Calculated properties

We ran HISS on an O vacancy close to the interface between SiO2 and the underlying Si3N4 (0.4 Å into the amorphous Si3N4 from interface 2, at a site bonded to 2 Si) (remark: one site in one model; a metastable level in HSE06; the glass itself may hold the carrier; the same calculation in HSE06 missed its lab check) and found that its transition level above valence band of amorphous Si3N4 (+1/0) is 0.58 eV.
When a Zn atom (bonded to 4 O; 3.92 Å from the defect) at an O vacancy (charge +2; the missing O was bonded to 2 Ga and 1 Zn; nearest metals Ga at 2.1 Å, Ga at 2.7 Å, Zn at 2.7 Å, Ga at 3.4 Å and Zn at 3.9 Å) in InGaZnO4 quenched into the amorphous state at 270 K ps⁻¹ is calculated with DFT (r2SCAN) (remark: such values missed their lab check; a learned potential made the glass), the quadrupole coupling C_Q of ⁶⁷Zn is -26.3 MHz and the field-gradient asymmetry η is 0.10.
When an isolated system of one neutral copper atom and one neutral iridium atom (lowest electronic state found, spin-unrestricted) is calculated with scalar-relativistic Hartree-Fock (remark: unlike r2SCAN's), the net number of unpaired spins (0.7 Å apart) is 2, the net number of unpaired spins (0.8 Å apart) is 2, the net number of unpaired spins (0.9 Å apart) is 2, the net number of unpaired spins (1 Å apart) is 2 and the net number of unpaired spins (2.2 Å apart) is 4.
When an isolated system of one neutral rubidium atom and one neutral lead atom (lowest electronic state found, classical scattering by the repulsive part of the potential, by centre-of-mass energy) is calculated with scalar-relativistic r2SCAN (remark: not checked against measurements), the momentum-transfer cross section (at 100 eV) is 5.75 Å², the momentum-transfer cross section (at 300 eV) is 3.58 Å², the momentum-transfer cross section (at 1000 eV) is 2.02 Å² and the momentum-transfer cross section (at 3000 eV) is 1.10 Å².
We ran ωB97X-D3(BJ) on the gas-phase reaction RuO4 + SiCl(OSiH3)3 → RuO3(OSi(OSiH3)3)Cl (second reactant: a molecular model of a chloride; surface modeled: silica) (remark: a species has a lower, rearranged form) and found that its Hirshfeld charge on the Ru in the product is 1.03 e and its Hirshfeld charge on the Si at the reaction site in the product is 0.58 e.
When a B–Ge defect pair (BSi–GeSi) in α-quartz silicon dioxide (charge +1, spin 1, about C1 symmetry, nucleus: B with 4 O at 1.41 to 1.46 Å, part of the defect, 1.46 Å from the atom with the most spin) is calculated with r2SCAN on HSE06 geometries (remark: HSE06, which gave the structure, may spread the hole too far), the quadrupole coupling eQVzz/h of ¹¹B is -0.64 MHz and the net spin on the atom (in its Voronoi cell) is -0.033 electrons.
We ran RPBE//rev-vdW-DF2 on CH3O adsorbed on Rh(111) with an Cl precoverage of 6.0 nm⁻² (1.01 nm² cell) (remark: the same calculation in rev-vdW-DF2 missed its lab check on clean surfaces) and found that its formation energy (against CH4(g), H2O(g) and H2(g)) is 2.15 eV and its change in adsorption energy from the clean surface (positive if weaker) is 0.48 eV.
We ran DFT (r2SCAN) on the 13 non-hydroxyl O atoms (those within 4 Å of the defect) at interstitial H (charge +1; as a hydroxyl; nearest metals In at 2.6 Å, In at 2.6 Å, Ga at 2.8 Å, In at 2.8 Å and In at 3.2 Å) in amorphous In-Ga mixed oxide with a molar In-to-Ga ratio of 3:1 (remark: not checked against measurements; a learned potential made the glass; includes a lasting rearrangement of the glass; without the cell's charged background, about 0.2 eV higher per unit of positive charge) and found that its mean initial-state O 1s binding-energy shift (relative to the same atoms without the defect) is 0.06 eV.
We ran PBEsol on rescaled r2SCAN geometries on a freestanding 1.07 nm (001) film of titanium disilicide (space group #70) (with a the shortest axis and c the longest, 5 atomic layers, with 5.1 F atoms/nm² adsorbed in an ordered layer on the top face, 300 K, current along [100]) (remark: not checked against measurements) and found that its ballistic conductance per width is 5.29 G₀/nm, its ballistic conductance per cross-sectional area is 0.386 ×10¹⁵ S/m², its ratio to the bulk's ballistic conductance per area is 0.575 and its ratio to the bulk's conductivity (at the same constant relaxation time) is 0.382.
We ran transition-state theory on optB88-vdW//r2SCAN+rVV10 on the reaction [C6H6N]* + Ru(tmm)(CO)3 → [C6H6N]Ru(tmm)(CO)2* + CO (Ru(tmm)(CO)3 = tricarbonyl(trimethylenemethane)ruthenium) at a full inhibitor layer of aniline (bound by aniline + OH* → C6H6N* + H2O; 2.3 per nm²), less one molecule per cell, on hydroxylated ZrO2(-111) in the monoclinic phase, with 4.5 bridging OH/nm² (1.33 nm² cell, gas at 10 Pa) (remark: not checked against measurements; an unconfirmed saddle; the separated products may be too high; with estimated vibrations) and found that its log10 of the net rate per site in s⁻¹, ignoring competing reactions (150 °C) is -11.0, its log10 of the net rate per site in s⁻¹, ignoring competing reactions (250 °C) is -8.6 and its log10 of the net rate per site in s⁻¹, ignoring competing reactions (350 °C) is -7.2.
We ran r2SCAN + T-matrix and Boltzmann transport on substitutional Sc on the Si site (ScSi) in beta-trisilicon tetranitride (space group #176) (charge -1, no free-carrier scattering, averaged over directions) (remark: this method missed its lab check on dopants that give free carriers; the defect's scattering is probably a little low; this method makes the pure crystal's conductivity far too high; a defect's relative effect may be much too large) and found that its threshold defect concentration (lowering the lattice thermal conductivity at 300 K by 10%) is 3.5e+18 cm⁻³ and its threshold defect concentration (lowering the lattice thermal conductivity at 300 K by 50%) is 5.3e+19 cm⁻³.
We ran HSE06 + Boltzmann transport with a constant mean free path on Cu3SbSe4 (space group #121) (r2SCAN structure) (remark: not checked against measurements; its Fermi surface is small, so slight doping could change this greatly) and found that its transverse orbital magnetoresistance Δρ/ρ (averaged over three axes, with field times mean free path at 100 T nm) is 6.3 %, its transverse orbital magnetoresistance Δρ/ρ (averaged over three axes, with field times mean free path at 1000 T nm) is 240 %, its longitudinal orbital magnetoresistance Δρ/ρ (averaged over three axes, with field times mean free path at 100 T nm) is 3.5 % and its longitudinal orbital magnetoresistance Δρ/ρ (averaged over three axes, with field times mean free path at 1000 T nm) is 23 %.
We ran r2SCAN+rVV10 on wurtzite-structure GaN containing 16.7 at.% magnesium and 16.7 at.% silicon relative to total cations ((0001) film at 0% biaxial strain, one quasi-random Ga32Mg8Si8N48 cell) (remark: this method missed its lab check) and found that its optical permittivity perpendicular to c is 5.03 and its optical permittivity along c is 5.19.
We ran rev-vdW-DF2 on I2 adsorbed at the Si-terminated (011) face of MnP-structured RhSi, with axes b < a < c (remark: some starts fell apart, so it may be short-lived) and found that its zero-point energy change on adsorption is 0.01 eV, its net Bader charge on the adsorbate is -0.40 e, its work function change on adsorption (one adsorbate per 1.58 nm²) is 0.68 eV and its highest harmonic wavenumber of the adsorbate is 123 cm-1.
We ran transition-state theory on optB88-vdW//r2SCAN+rVV10 on the reaction HfCp(NMe2)3 → HfCp(NMe2)3* (between the inhibitors; HfCp(NMe2)3 = (cyclopentadienyl)tris(dimethylamido)hafnium) at a full inhibitor layer of 1,3-dimethylimidazol-2-ylidene (bound by IMe + H* → C5H9N2*; 0.8 per nm²) on amorphous HfO2 with 6.7 OH per nm² (1.19 nm² cell, gas at 10 Pa) (remark: not checked against measurements; from a constrained structure, not a true saddle; one patch of a glass that a learned potential made; the top may be a constrained point on the way into the layer; with estimated vibrations) and found that its log10 of the rate constant of the reaction from the adsorbed state in s⁻¹ (250 °C) is 9.6.
We ran DFT (r2SCAN) on a Ga atom (neighbours O at 1.87, 1.90, 1.93, 1.97 and 2.18 Å; nearest metal In at 2.94 Å; 2.25 Å from the defect) at interstitial H (charge +1; as a hydroxyl; nearest metals Ga at 2.3 Å, Zn at 2.4 Å, Zn at 2.5 Å, Zn at 2.6 Å and In at 3.1 Å) in amorphous oxide with a metal composition of In:Ga:Zn = 1:1:2 (remark: such values missed their lab check; a learned potential made the glass) and found that its quadrupole coupling C_Q of ⁷¹Ga is 12.8 MHz and its field-gradient asymmetry η is 0.47.
We ran r2SCAN ΔSCF on r2SCAN+rVV10 geometries on a surface Si atom (bonded to Si and Ge, and to 2 O of the adsorbate; 0.1 Å above the adsorbate-free surface's top heavy atom) beside reacted H2O2 (split into 2 × OH (on Si)) on Si0.5Ge0.5(100)-(2×1):H with one H per dimer atom (coverage 0.82 per nm²) (remark: one random arrangement of the alloy; other products may be lower) and found that its core-level Si 2p3/2 binding energy (from the vacuum level of the adsorbate-free surface, calibrated to one measured line) is 105.53 eV, its core-level Si 2p3/2 binding-energy shift (relative to the substrate's own line) is 1.57 eV, its initial-state part of the Si 2p3/2 shift (relative to the substrate's own line) is 0.72 eV and its final-state (screening) part of the Si 2p3/2 shift (relative to the substrate's own line) is 0.85 eV.
We ran transition-state theory on HSE06-D3(BJ)//r2SCAN+rVV10 on the reaction PH3(g) → PH2* + H* (dissociative adsorption) at the two atoms of one dimer (bare Si and bare Si) on clean Si(001)-2×1, with one As atom in the nearest like top site that isn't bonded to the site (2.36 nm² cell) (remark: r2SCAN+rVV10 missed its lab check on barriers) and found that its log10 of the rate of crossing the barrier in s⁻¹ (from the gas at 1 Torr, per free site, 1000 °C) is 4.7.
We ran HSE06 on r2SCAN+rVV10 geometries on P42/nmc-phase ZrO2 with 3.12% Al and 3.12% Y cation substitution, compensated by vacancies on 1.56% of the O sites (stress-free, one quasi-random Zr30AlYO63 cell) (remark: not checked against measurements) and found that its highest filled level relative to the polar Pca21 phase's (aligned at the anions) is -0.09 eV and its lowest empty level relative to the polar Pca21 phase's (aligned at the anions) is 0.27 eV.
We ran rev-vdW-DF2//r2SCAN+rVV10 on the reaction CH3* + H* → CH4(g) (recombinative desorption) at two neighbouring top atoms (B-CH3 and Ga-H) on H/GaN(0001), with the reaction site excluded from the H coverage (H on three top atoms in four, 1.05 nm² cell) (remark: not checked against measurements) and found that its reaction energy (to the separated products) is 1.11 eV, its reaction energy (to the adsorbed products, before desorption) is 0.91 eV and its desorption energy of the gaseous product is 0.20 eV.
We ran DFT (PBEsol) on MoSi2 (C11b), (112)[1-10] symmetric tilt GB, Co on Si site (one solute atom per 0.82 nm²) (remark: not checked against measurements; the solute relaxes over 1 Å off that site) and found that its segregation energy from a substitutional site in bulk MoSi2 (negative if bound) (most stable site) is -1.43 eV.
When substitutional Sb on the Ga site (SbGa) in gallium(III) phosphide (charge +2, no free-carrier scattering, 1e20 defects/cm³) is calculated with HSE06 (partly with r2SCAN force constants) + T-matrix and Boltzmann transport (remark: the same calculation in r2SCAN missed its lab check on dopants that give free carriers; the defect's scattering is probably a little low), the lattice thermal conductivity at 300 K (with only the defect's force-constant change) is 89.5 W/(m K).
We ran r2SCAN-D4//ωB97X-D3(BJ) on the gas-phase ion-pair formation e⁻ + CF3COF → CF3⁺ + FCO⁻ (much stretched) + e⁻ (parent molecule: trifluoroacetyl fluoride) (remark: not checked against measurements) and found that its thermochemical threshold energy at 0 K is 10.58 eV.
When the N–vacancy complex in molybdenum (space group #229) (N next to 5 Mo, including the vacancy's formation, N taken from NH3 with release of H2) is calculated with RPBE on rescaled r2SCAN geometries (remark: not checked against measurements), the solution energy (without zero-point energy) is 2.70 eV and the solution energy (with zero-point energy from r2SCAN) is 2.29 eV.
We ran r2SCAN+rVV10 on the non-polar Pbcn phase of Hf0.5Zr0.5O2 with 6.25% of the cations replaced by Y and 6.25% by Ta (stress-free, one quasi-random Hf14Zr14Y2Ta2O64 cell) and found that its mean Bader charge of Y is 2.26 e, its mean Bader charge of Hf is 2.73 e, its mean Bader charge of Zr is 2.70 e, its mean Bader charge of Ta is 3.05 e and its mean Bader charge of O is -1.36 e.
When an O atom (bonded to 3 In and 1 Ga; 2.75 Å from the defect) at interstitial H (charge -1; as H on metal; nearest metals In at 1.9 Å, In at 2.0 Å, Ga at 2.6 Å, Ga at 3.1 Å and In at 3.1 Å) in amorphous In-Ga-Zn oxide (In:Ga:Zn = 2:2:1) is calculated with LAK on r2SCAN geometries (remark: such values missed their lab check; a learned potential made the glass; usually not the lowest form at this charge; the sign means little, as η is near 1), the quadrupole coupling C_Q of ¹⁷O is -2.52 MHz.
When the gas-phase formation of SiBr3Cl and Al(CH3)2Br from SiBr4 and Al(CH3)2Cl via ligand exchange is calculated with PBE0-D3(BJ)//ωB97X-D3(BJ) (remark: not checked against measurements), the activation enthalpy at 298 K (from separated reactants, singlet path) is 49.7 kJ/mol.
When MoCl5 adsorbed on a full inhibitor layer of acetic acid (bound by AcOH + OH* → C2H3O2* + H2O; 5.4 per nm²), less one molecule per cell, on a-Al2O3 (7.2 OH/nm²) (1.11 nm² cell) is calculated with transition-state theory on r2SCAN+rVV10 (remark: not checked against measurements; one patch of a glass that a learned potential made; the reference layer relaxed to a lower form; the slab has a lower form; with estimated vibrations), the Arrhenius activation energy of molecular desorption (400 °C) is 1.16 eV, the log10 of the prefactor of molecular desorption in s⁻¹ (400 °C) is 19.4, the log10 of the rate constant of molecular desorption in s⁻¹ (250 °C) is 8.2, the log10 of the rate constant of molecular desorption in s⁻¹ (400 °C) is 10.7 and the log10 of the rate constant of molecular desorption in s⁻¹ (550 °C) is 12.3.
We ran B3LYP-D4/C-PCM on TS3 (aqueous Si–O cleavage by HF2⁻, SiF3-OSi(OH)2F cluster model of SiO2) (3 further explicit waters, etchant at 1 mol/L, associative path; at this point: H transfer) and found that its Si-O distance (bond to the leaving group) is 1.884 Å and its magnitude of the imaginary frequency is 463 cm-1.
We ran DFT (LDA) on rutile TiO2 ((101) film at -3% biaxial strain, space group P21/c, the ideal rutile cell's axes, single domain at 0 K and fixed strain) (remark: the same calculation in r2SCAN+rVV10 missed its lab check; undoped rutile TiO2 comes out much too soft) and found that its lowest principal static permittivity is 120, its middle principal static permittivity is 129 and its highest principal static permittivity is 248.
We ran HSE06 ΔSCF on r2SCAN+rVV10 geometries on an F atom (bonded to C; one of 6 alike) of intact adsorbed hexafluorobutadiene on clean Si(100)-p(2×2) surface with asymmetric dimers (coverage 0.85 per nm²) (remark: its lab check passed, but had no case like this) and found that its core-level F 1s binding energy (from the vacuum level of the adsorbate-free surface, calibrated to one measured line) is 691.06 eV.
We ran rev-vdW-DF2 on the reaction CCCH2CH(O)O* → CCCH2CHO* + O* on W(110) and found that its C-O distance in the transition state (breaking bond) is 1.98 Å, its magnitude of the transition state's imaginary frequency (rigid slab) is 329 cm-1, its net Bader charge on the adsorbate in the transition state is -2.62 e and its zero-point correction to the forward barrier is -0.08 eV.